Computed values

cubic Li$_{4}$PbO$_{4}$ (space group P$\bar{4}$3m, No. 215); HSE06; calculated band gap 3.2 eV